DFT results

crystal	symmetry	system	functional	remark	result
Si(111) with a full top-site H termination (one H per top Si atom) after adsorbing 10.4 H per nm²	-	reaction H(g) → H(surface), surface unit cell of 1.15 nm²	rev-vdW-DF2//r2SCAN+rVV10	r2SCAN+rVV10 missed its lab check on metals; a rebuilt layer, which a real surface needn't reach	mean ΔE_rxn from zero up to this coverage -2.31 eV
amorphous Si3N4 with 4.3 NH2 and 4.3 NH per nm²	-	reaction [C5HF6O2]* + Mo(CO)6 → [C5HF6O2]Mo(CO)5* + CO at a full inhibitor layer of hexafluoroacetylacetone (enol) (bound by Hhfac + NH2* → C5HO2F6* + NH3; 1.7 per nm²), less one molecule per cell,, 1.16 nm² cell	ωB97M-V//r2SCAN+rVV10	not checked against measurements; its edge-sharing tetrahedra may be unusually reactive; one patch of a glass that a learned potential made; the slab has a lower form	transition-state energy referenced to the reactants at infinite separation 0.68 eV; ETS − EIS, with the adsorbed state as initial state (IS) 1.47 eV; adsorbed-product state energy with respect to the isolated reactants 0.20 eV; net reaction energy with reactants and products at infinite separation 0.42 eV
a free-standing (111) film of 4 cation layers cut from rhombohedral (R3) HfO2	-	indexed on a 5.1 × 5.1 × 5.1 Å cell, bare, faces named by its polarization as cut	HSE06 on r2SCAN+rVV10 geometries	not checked against measurements; the film left that phase as it relaxed, and what it became depends on the search	slab energy in excess of the bulk crystal divided by the total area of both surfaces 0.924 J m⁻²; ΔE vs. bulk monoclinic (P21/c) 528.3 meV per cation; E_vac at the face with positive polarisation charge referenced to E_vac at the face with negative polarisation charge -1.91 eV
amorphous InGaZnO4 with a low mass density of 4.75 g cm⁻³	-	O atom (bonded to 1 Ga and 3 Zn; 3.41 Å from the defect) at interstitial H (charge -1; as H on metal; nearest metals In at 1.7 Å, Zn at 2.8 Å, Ga at 3.6 Å and Ga at 3.8 Å)	r2SCAN	not checked against measurements; a learned potential made the glass; usually not the lowest form at this charge; without the cell's charged background, about 0.2 eV higher per unit of positive charge; with the core hole its sign may differ	O 1s binding energy shift without final-state effects, relative to the O average in the defect-free film -0.14 eV; O 1s binding energy shift in the initial-state approximation, relative to the same atom without the defect -0.06 eV
monoclinic gallium oxide	-	vacancy on Ga's site, 1×10²⁰ defects per cm³ on octahedral gallium sites, each of charge -3, ignoring scattering by free electrons and holes	HSE06 (partly with r2SCAN force constants) + T-matrix and Boltzmann transport	the same calculation in r2SCAN missed its lab check on dopants that give free carriers; the defect's scattering is probably a little low; a lower structure may have been missed; this charge state may not be the stable one	average rate of phonon scattering by defects at 1.5 THz 5.9 ns⁻¹; average rate of phonon scattering by defects at 2 THz 25 ns⁻¹; average rate of phonon scattering by defects at 3 THz 120 ns⁻¹; average rate of phonon scattering by defects at 4 THz 130 ns⁻¹; average rate of phonon scattering by defects at 6 THz 150 ns⁻¹
bare Ru(0001) versus amorphous SiO2 with 4.1 OH per nm²	-	initial uptake of (2,4-dimethylpentadienyl)(ethylcyclopentadienyl)ruthenium with no inhibitor, precursor at 10 Pa	transition-state theory on r2SCAN+rVV10 (no better than guessing on published processes)	this method missed its lab check on sticking probabilities; first steps on ideal surfaces, not a film's selectivity; one patch of a glass that a learned potential made; the slab has a lower form; this approach missed its lab check on selectivity; uptake on Ru(0001) may be too high; uptake on SiO2 is rough	log10 of the Ru(0001)/SiO2 uptake rate ratio at 250 °C 7.1; log10 of the Ru(0001)/SiO2 uptake rate ratio at 350 °C 5.8
cubic NbO (niobium monoxide)	Pm-3m, cubic	geometry optimized at the r²SCAN level	HSE06	-	Fermi velocity averaged over the Fermi surface 7.83 ×10⁵ m/s
bare Cu(111)	-	inhibitor layer of 1,3-diisopropylimidazol-2-ylidene (bound by IiPr → IiPr*), 1.48 nm² cell	RPBE//r2SCAN+rVV10	r2SCAN+rVV10 missed its lab check on layers' densities and losses	coverage-dependent reaction energy per added molecule (0 to 0.7 molecules per nm²) -0.34 eV; coverage-dependent reaction energy per added molecule (0.7 to 1.3 molecules per nm²) 0.11 eV; coverage-dependent reaction energy per added molecule (1.3 to 2 molecules per nm²) 3.08 eV
iPrOH adsorbed on Mo(110), with half a layer of O in threefold hollows (2×1)	-	coverage 0.89 per nm², intact	r2SCAN+rVV10	-	surface deformation energy 0.10 eV; adsorbate deformation energy 0.08 eV; interaction term of the adsorption energy, with adsorbate and surface in their deformed geometries -1.39 eV; nonlocal vdW term of the adsorption energy -0.40 eV
amorphous Ga-Zn oxide (Ga:Zn = 1:1)	-	O atom (neighbours Ga at 1.84 Å (which has 4 O), Ga at 1.84 Å (4 O), Zn at 2.03 Å (4 O); 2.49 Å from the defect) at interstitial H (charge 0; as H on metal; nearest metals Zn at 1.7 Å, Zn at 1.8 Å, Ga at 3.2 Å, Ga at 3.3 Å and Ga at 3.3 Å)	LAK on r2SCAN geometries	a learned potential made the glass; the structure isn't a minimum in HSE06; this form is never the stable one in HSE06	l = 0 component of the spin population in the atom's PAW augmentation sphere 0.004 electrons; p-electron spin moment of the atom within its PAW sphere 0.062 electrons
indium zinc oxide (amorphous, 2 In per 1 Zn)	-	O atom (bonded to 2 In and 2 Zn; 3.64 Å from the defect) at an O vacancy (charge 0; the missing O was bonded to 3 In and 1 Zn; nearest metals In at 1.7 Å, Zn at 1.8 Å, In at 2.2 Å, In at 3.0 Å and In at 3.3 Å)	r2SCAN	such values missed their lab check; a learned potential made the glass; it may ionize in a larger cell	oxygen-17 quadrupolar coupling C_Q 1.95 MHz; EFG tensor asymmetry 0.76
Sn_W point defect in suspended monolayer 2H-WSe2	-	-	dielectric-dependent range-separated hybrid r2SCAN	such values missed their lab check	(+/0) charge transition level above the VBM 0.56 eV; (+/0) charge transition level below the CBM 2.02 eV; Fermi-level position of the +1/0 charge-state transition, with the vacuum level as zero -5.21 eV; (0/−) charge transition level above the VBM 1.36 eV; (0/−) charge transition level below the CBM 1.22 eV; Fermi-level position of the 0/-1 charge-state transition, with the vacuum level as zero -4.41 eV
gas-phase reaction InMe2(hfac) → InMe2 + hfac	-	hfac: hexafluoroacetylacetonato	CCSD(T)//PBE0-D3(BJ)	not checked against measurements	ΔH_diss(298 K) of the bond 430.9 kJ/mol
C11b molybdenum disilicide	-	tungsten substituting for molybdenum	RPBE	not checked against measurements	P_min, lowest principal value of the elastic dipole tensor Pij (P > 0 for expansion) 0.1 eV; intermediate eigenvalue of the elastic dipole tensor (positive for lattice expansion) 0.5 eV; highest principal component of the elastic dipole tensor, P_max (positive for expansion of the host) 0.5 eV
a-Si2N2O with coverages of 1.7 nm⁻² for NH2, 3.4 nm⁻² for OH and 3.4 nm⁻² for NH	-	etch step (*O)SiF3 + HF(g) → *OH + SiF4(g) (HF breaking the last Si-O back bond; once the site has reacted with 2 HF; the site also has a dative bond to *NH2), at the Si that starts bonded to F at 1.64, F at 1.64, F at 1.67, N at 1.75 and O at 1.77 Å, whose 1.77 Å bond breaks, 1.18 nm² cell	r2SCAN+rVV10	its edge-sharing tetrahedra may be unusually reactive; one patch of a glass that a learned potential made; one site of one small amorphous model; other bonds change too; the reference surface relaxed to a lower form; the surface is metastable, as it has a lower form	vibrational zero-point energy of the separated products relative to that of the separated reactants 0.02 eV
anatase titanium dioxide	-	oxygen-site vacancy, defect charge of +2	r2SCAN	such values missed their lab check, which had only other elements	ΔEB(Ti 2p) relative to the perfect crystal (initial state, mean of 2 atoms 1.8 Å from the defect centre) -0.41 eV; ΔEB(Ti 2p) relative to the perfect crystal (initial state, mean of 2 atoms 3.4 Å from the defect centre) -0.12 eV; defect-induced change in the 2p binding energy of one titanium atom 5.0 Å from the center of the defect (initial-state model, relative to the perfect crystal) 0.27 eV
indium gallium oxide (amorphous, 1 In per 5 Ga)	-	O atom (bonded to 3 Ga; 3.82 Å from the defect) at interstitial H (charge -1; as H on metal; nearest metals Ga at 1.6 Å, Ga at 2.6 Å, Ga at 3.1 Å, Ga at 3.2 Å and Ga at 3.3 Å)	r2SCAN	such values missed their lab check; a learned potential made the glass; usually not the lowest form at this charge	oxygen-17 quadrupolar coupling C_Q 6.00 MHz; EFG tensor asymmetry 0.45
amorphous SiO2 surface bearing 4.1 OH groups per nm²	-	reaction O-SiMe2(NMe2)* + H2O → O-SiMe2(OH)* + HNMe2 (co-reactant's ligand exchange; following O-H* + SiMe2(NMe2)2 → O-SiMe2(NMe2)* + HNMe2; the grafted Si is bonded to one O of the surface), surface cell area 1.45 nm²	r2SCAN+rVV10	one patch of a glass that a learned potential made; the saddle covers only a later part of the step	zero-point energy correction to the activation energy from the adsorbed state 0.07 eV; zero-point correction to ETS, with the separated reactants as the zero of energy 0.19 eV
gas-phase dissociative electron attachment e⁻ + iPr-amd → CH3CNCH(CH3)2⁻ + NiPr	-	parent molecule: the neutral radical of the N,N'-diisopropylacetamidinato ligand	PBE0-D3(BJ)//ωB97X-D3(BJ)	not checked against measurements	thermodynamic threshold energy at 0 K 2.96 eV
Mo(NH2)Cl* dissociation to MoCl* + NH2* on β-Mo2N(001) (Mo/N termination)	-	-	RPBE//rev-vdW-DF2	this method puts whole depositions too far uphill; the program warned about an electronic state	energy of reaction with all species adsorbed separately 0.55 eV
H-containing amorphous SiBCN (8 at.% H, simulated as Si28B24N54C8H10)	-	reaction B-N + H2O → B-OH + H-N of one molecule with one B-N bond, at one 1.44 Å bond picked for a low product, with the attacked B bonded to 2 N and 1 C, and the leaving N to 1 H and 2 B at angles of 104° and 114° to the bond	r2SCAN on r2SCAN+rVV10 geometries	the same calculation in r2SCAN+rVV10 missed its lab check on reaction energies; the glass is a bond-switching model; this glass's gap and easiest reactions may be those of defects	overall reaction energy from the free gas molecule and guest-free glass to the product (negative if downhill) -2.10 eV
AlN(10-10), with one NH2 on each top Al and one H on each top N, after adsorbing 6.5 HCl per nm²	-	0.93 nm² cell	r2SCAN+rVV10	from a provisional projection	avg. ICOHP (Al–N back bonds, intact), before modification, surface Al binding 1 added Cl -5.41 eV; ⟨ICOHP⟩ of intact Al–N backbonds, after modification, surface Al with 1 added Cl -5.51 eV
gaseous Ga(allyl)Me2⁺	-	doublet, cation of: (allyl)dimethylgallium	ωB97X-D3(BJ)	-	zero-point energy EZP 3.848 eV
tailed-C7 adsorbed on Ir(211)	-	tailed-C7: a ring of six bare carbon atoms with a seventh on it	rev-vdW-DF2	this method missed its lab check	formation energy relative to CH4(g) and H2(g) 11.51 eV